Simulation summary

TaHf2Sc3N6 (#12) | r2SCAN meta-GGA | N_3d(E_F) of Sc in states/(eV·Sc atom): 0.28 | N_5d(E_F) of Hf in states/(eV·Hf atom): 0.33 | N_5d(E_F) of Ta in states/(eV·Ta atom): 1.04 | N_2p(E_F) of N in states/(eV·N atom): 0.10
SnRh4Ba2Sb3 (#115) | r2SCAN meta-GGA | N_5d(E_F) of Ba in states/(eV·Ba atom): 0.49 | N_4d(E_F) of Rh in states/(eV·Rh atom): 0.67 | N_5s(E_F) of Sn in states/(eV·Sn atom): 0.038 | N_5p(E_F) of Sn in states/(eV·Sn atom): 0.50 | N_5s(E_F) of Sb in states/(eV·Sb atom): 0.039 | N_5p(E_F) of Sb in states/(eV·Sb atom): 0.44